* Ba3Pt2Sn4 (space group C2/m): DFT-r2SCAN reflectance (450 nm) 37 %, reflectance (550 nm) 41 %, reflectance (633 nm) 47 %, reflectance (650 nm) 48 %
* La2SbS (space group R-3m): r²SCAN+rVV10 reflectance (450 nm) 32 %, reflectance (550 nm) 29 %, reflectance (633 nm) 26 %, reflectance (650 nm) 26 %
* ScIrSb (space group F-43m): DFT-r2SCAN reflectance (450 nm) 42 %, reflectance (550 nm) 36 %, reflectance (633 nm) 26 %, reflectance (650 nm) 24 %
* ScIrGe (space group P4/nmm): DFT-r2SCAN reflectance (450 nm) 49 %, reflectance (550 nm) 48 %, reflectance (633 nm) 38 %, reflectance (650 nm) 37 %